Task: estimate the HSE06+D3 result for an atomically thin sheet of triclinic HgTeCl (#2) (1-layer-thick film).
Answer: cleavage energy 0.31 J/m^2